* (010)-oriented B19′ TiPd surface, 11.3-Å-thick slab: HSE (remark: doubtful: it includes the strain energy of another functional's geometry) surface energy 1.92 J/m²
* Ta2NbAl2 (P4/mbm): PET-MAD-S 1.6 (machine-learned potential) C44 136.6 GPa, Poisson's ratio (Voigt–Reuss–Hill average) 0.223, longitudinal sound velocity vl (polycrystalline) 5.588 km s⁻¹, polycrystalline shear wave velocity 3.336 km s⁻¹, Debye temperature derived from elastic moduli 428.4 K
* Sc5ZrIn4 (P4/mmm), neutral Sc vacancy (site 2 of 3), 40-atom cell, from the pure elements: r2SCAN+D3(BJ) formation energy 1.47 eV
* americium(III) chloride (P6_3/m), neutral vacant Am site, supercell size: 24 atoms: GGA-PBEsol total spin magnetic moment of the cell 27 μB, highest spin moment of any atom 5.489 μB
* Tl5Cl3Br2 (C2/m), O atom occupying a Cl lattice site (6-fold site), x_O = 16.7%: TM total spin magnetic moment of the cell 0.997 μB, highest spin moment of any atom 0.380 μB
* (110)-oriented TaIr8 surface (I4/mmm), 11.6-Å-thick slab: MS-PBEl DOS near EF (about ±0.2 eV) 1.140 states/eV per atom
* TiVO3 (R32), neutral vacant vanadium site, supercell size: 40 atoms: HSE calculated widest gap in the density of states around EF 0.520 eV, calculated gap between the highest occupied and lowest unoccupied levels 0.145 eV, total spin magnetic moment of the cell 3 μB, highest spin moment of any atom 1.970 μB
* Nb2MoSe6 (P-1), neutral native Nb interstitial, supercell size: 36 atoms: r²SCAN DOS near EF (about ±0.4 eV) 0.333 states/eV per atom
* (001)-oriented MgAu6Zn5 surface (Immm), 19.7-Å-thick slab: HSE work function 4.81 eV
* HfCoNiIn (F-43m): r2SCAN+rVV10 calculated band gap 0.00 eV
* (100)-oriented SrMg2InSn surface (I4mm), 9.3-Å-thick slab: r²SCAN (remark: doubtful: the k-mesh, or the interpolation on it, may be too coarse) work function 3.51 eV
* Pb4Bi2IBr (P2/m): HSE DOS near EF (about ±0.4 eV) 0.043 states/eV per atom